Q: What does HSEsol give for tetragonal Zn<sub>4</sub>W<sub>2</sub>Ti<sub>5</sub>Hf (#139)?
A: The volume per atom is 15.7 Å^3/atom.

Q: What does PET-OMat-S (machine-learned potential) give for tetragonal GaNi<sub>6</sub>As (#123) (remark: without LO-TO splitting)?
A: The highest-frequency Γ mode without LO–TO splitting is 281 1/cm.